First-principles data

## rhombohedral LaRh(BO3)2 (No. 148)
r²SCAN results
bulk modulus B: 164 GPa

## cubic Zr4CoGa12 (No. 229)
r²SCAN results
bulk modulus B: 115 GPa

## cubic Mg3Ir3Si8 (No. 216)
r²SCAN results
bulk modulus B: 139 GPa

## monoclinic Sc2FeGeSi (No. 12)
r²SCAN results
bulk modulus B: 106 GPa

## TiAgIn (Cmcm)
r²SCAN results
bulk modulus B: 99 GPa

## LaIr3Ga2 (P6/mmm)
r²SCAN results
bulk modulus B: 183 GPa

## tetragonal Y2Pd5Ge2 (No. 123)
r²SCAN results
bulk modulus B: 131 GPa

## PbHg2S2I2 (P4/mbm)
r²SCAN+rVV10 results
bulk modulus B: 33 GPa

## cubic Ba2ZnIn (No. 225)
r²SCAN results
bulk modulus B: 24 GPa

## orthorhombic Ca2NiCoN2 (No. 47)
r²SCAN results
bulk modulus B: 112 GPa

## orthorhombic Ba2SnGe2 (No. 65)
r²SCAN results
bulk modulus B: 38 GPa

## hexagonal Sc4InSnN2 (No. 187)
r²SCAN results
bulk modulus B: 113 GPa